Crystal & Case & Method & Remark & Result \\
\hline
amorphous mixed oxide of indium, gallium and zinc in the atomic proportions 2:1:1 & O atom (bonded to 2 In and 2 Zn at 1.99 to 2.21 Å), defect-free, melt-quenched sample 6 & HSE06 on r2SCAN geometries & such values missed their lab check; a learned potential made the glass & quadrupole coupling C_Q of ¹⁷O 4.77 MHz \\
low-density amorphous InGaZnO4 (5.53 g/cm³) & O atom (bonded to 1 In, 1 Ga and 2 Zn at 1.87 to 2.48 Å), defect-free, melt-quenched sample 2 & LAK on r2SCAN geometries & such values missed their lab check; a learned potential made the glass & quadrupole coupling C_Q of ¹⁷O 3.10 MHz \\
amorphous mixed oxide of indium, gallium and zinc in the atomic proportions 1:1:4 & O atom (bonded to 1 Ga and 3 Zn at 1.88 to 2.33 Å), defect-free, melt-quenched sample 1 & r2SCAN with semicore states & such values missed their lab check; a learned potential made the glass & quadrupole coupling C_Q of ¹⁷O 2.67 MHz \\
amorphous mixed oxide of indium, gallium and zinc in the atomic proportions 4:2:3 & O atom (bonded to 2 In and 1 Zn; 3.51 Å from the defect) at an O vacancy (charge 0; the missing O was bonded to 3 In and 1 Zn; nearest metals Zn at 1.8 Å, In at 2.1 Å, In at 2.6 Å, In at 2.7 Å and Ga at 3.1 Å) & LAK on r2SCAN geometries & such values missed their lab check; a learned potential made the glass & quadrupole coupling C_Q of ¹⁷O 1.99 MHz \\
amorphous InGaO_x (In/Ga = 1/1) & O atom (bonded to 2 In and 1 Ga; 3.35 Å from the defect) at interstitial H (charge -1; as a hydroxyl; nearest metals Ga at 2.4 Å, Ga at 2.4 Å, Ga at 2.6 Å, In at 2.9 Å and In at 3.1 Å) & r2SCAN & such values missed their lab check; a learned potential made the glass; it may ionize in a larger cell; metals trap two of the electrons, and in HSE06 such forms are almost never as stable as charge +1; includes a lasting rearrangement of the glass & quadrupole coupling C_Q of ¹⁷O 5.23 MHz; field-gradient asymmetry η 0.52 \\
amorphous mixed oxide of indium, gallium and zinc in the atomic proportions 1:3:2 & O atom (bonded to 1 In, 2 Ga and 1 Zn; 3.14 Å from the defect) at an O vacancy (charge 0; the missing O was bonded to 1 In, 1 Ga and 1 Zn; nearest metals Zn at 1.5 Å, Ga at 1.6 Å, In at 2.5 Å, Ga at 3.1 Å and Ga at 3.1 Å) & r2SCAN & such values missed their lab check; a learned potential made the glass & quadrupole coupling C_Q of ¹⁷O -2.81 MHz; field-gradient asymmetry η 0.08 \\
amorphous mixed oxide of indium, gallium and zinc in the atomic proportions 2:2:1 & O atom (bonded to 1 In, 2 Ga and 1 Zn; 3.48 Å from the defect) at interstitial H (charge -1; as H on metal; nearest metals In at 1.8 Å, Ga at 1.9 Å, Zn at 3.3 Å, In at 3.4 Å and In at 3.4 Å) & LAK on r2SCAN geometries & such values missed their lab check; a learned potential made the glass; usually not the lowest form at this charge; includes a lasting rearrangement of the glass & quadrupole coupling C_Q of ¹⁷O -2.72 MHz \\
amorphous In-Ga oxide (In:Ga = 1:2) & O atom (bonded to 2 In and 1 Ga; 2.50 Å from the defect) at interstitial H (charge -1; as H on metal; nearest metals In at 1.8 Å, Ga at 1.9 Å, Ga at 3.2 Å, In at 3.3 Å and Ga at 3.7 Å) & HSE06 on r2SCAN geometries & such values missed their lab check; a learned potential made the glass; usually not the lowest form at this charge & quadrupole coupling C_Q of ¹⁷O 6.37 MHz \\
amorphous In-Zn oxide (In:Zn = 1:1) & O atom (bonded to 3 In and 1 Zn; to 2 In and 1 Zn without the defect; 3.67 Å from the defect) at an O vacancy holding two H (charge +2; as one H on metal and a hydroxyl; the missing O was bonded to 4 In; nearest metals In at 2.0 Å, In at 2.1 Å, In at 2.4 Å, In at 2.6 Å and In at 3.5 Å) & LAK on r2SCAN geometries & such values missed their lab check; a learned potential made the glass & quadrupole coupling C_Q of ¹⁷O 2.36 MHz \\
amorphous mixed oxide of indium, gallium and zinc in the atomic proportions 1:3:6 & O atom (bonded to 3 Ga; 3.78 Å from the defect) at interstitial H (charge -1; as a hydroxyl; nearest metals Zn at 2.5 Å, Zn at 2.5 Å, Zn at 2.6 Å, Zn at 2.8 Å and Zn at 3.0 Å) & HSE06 on r2SCAN geometries & such values missed their lab check; a learned potential made the glass; it may ionize in a larger cell; metals trap two of the electrons, and in HSE06 such forms are almost never as stable as charge +1 & quadrupole coupling C_Q of ¹⁷O 5.96 MHz \\